Simulation summary

When the reaction MoOCl3* → MoCl3* + O* on Mo(110) precovered with 10.7 NH per nm² (1.12 nm² cell) is calculated with RPBE//rev-vdW-DF2 (remark: the layer rearranges into a higher form than its reference, and a lower one may exist; it may split as it lands; further bonds break past the saddle), the forward activation barrier from the adsorbed reactant is 1.11 eV.

When the dissociation of adsorbed CH3CH2I into adsorbed CH2CH2I and H on F-precovered Rh(111) (9.9 F atoms per nm²) (A = 1.01 nm²) is calculated with optB88-vdW//rev-vdW-DF2 (remark: the same calculation in rev-vdW-DF2 missed its lab check on clean surfaces' barriers; the barrier may be too high, as the path starts above the reactants' lowest state), the forward activation barrier from the adsorbed reactant is 1.05 eV, the ETS − E(separately adsorbed products) is 0.45 eV and the change in transition-state energy from the clean surface, with both energies relative to the gas is 0.44 eV.

We ran RPBE//rev-vdW-DF2 on the reaction Ni(iPr-dad)2* → Ni(CH3CH(CH3)NCHCHNC(CH3)CH3)(iPr-dad)* + H* on Al/Ni-terminated NiAl(110) precovered with 7.3 CH3 per nm² (1.64 nm² cell, iPr-dad: 1,4-diisopropyl-1,4-diazabutadiene) (remark: the barrier may be too high, as the path starts above the reactants' lowest state; the reactant is unbound in this method, so this means little) and found that its forward activation barrier from the adsorbed reactant is 2.51 eV.

We ran RPBE//rev-vdW-DF2 on the elementary step CH3C(O)2CHC(CH)O* + * → CH3C(O)2CHC(C)O* + H* on Ir(100) and found that its forward activation barrier from the adsorbed reactant is 0.90 eV.

When the reaction Ru(dmbd)(CO)3* → Ru(dmbd)(CO)2* + CO* on Al-terminated RuAl(100) precovered with 1.2 dmbd per nm² (1.61 nm² cell, dmbd: 2,3-dimethylbutadiene) is calculated with r²SCAN+rVV10//rev-vdW-DF2 (remark: the same calculation in rev-vdW-DF2 missed its lab check on clean surfaces' barriers; the barrier may be far too high, as the path may not begin at the reactant's lowest pose; the saddle has no imaginary mode on a rigid slab), the forward activation barrier from the adsorbed reactant is 0.97 eV.

When the reaction Ru(CH2CHCHCH2)(PhEt)* → Ru(PhEt)* + CH2CHCHCH2* on Ru(0001) precovered with 7.5 O per nm² (1.59 nm² cell, PhEt: ethylbenzene) is calculated with r²SCAN+rVV10//rev-vdW-DF2 (remark: the same calculation in rev-vdW-DF2 missed its lab check on clean surfaces' barriers; an adsorbate's ring lies on the surface, and has nearly left its metal; an adsorbed state may be short-lived; the barrier may be far too high, as the path may not begin at the reactant's lowest pose; DFT didn't follow the whole path; the saddle is mainly another motion than the bond's breaking), the forward activation barrier from the adsorbed reactant is 2.47 eV.

When HfHCl2* → HfHCl* + Cl* on Hf/N-terminated HfN(100) is calculated with rev-vdW-DF2 (remark: this method missed its lab check), the forward activation barrier from the adsorbed reactant is 0.72 eV.

We ran optB88-vdW//rev-vdW-DF2 on the elementary step CH3COH* + * → CH3CO* + H* on Pt(111) (remark: the same calculation in rev-vdW-DF2 missed its lab check) and found that its forward activation barrier from the adsorbed reactant is 0.21 eV.